Y3As2PO12 [C222] by MACE-MPA-0 (machine-learned potential) -> ΔH_f -2.6 eV atom⁻¹
ordered Sn0.6Si0.3Ge0.1 [Cm, monoclinic] by N12 (remark: doubtful: it includes the strain energy of another functional's geometry) -> ΔH_f 0.1 eV atom⁻¹
Fe6Ge2P [P-62m] by r²SCAN -> ΔH_f -0.1 eV atom⁻¹
Pt6CuAgZn [Fmm2] by MACE-MPA-0 (machine-learned potential) -> ΔH_f -0.1 eV atom⁻¹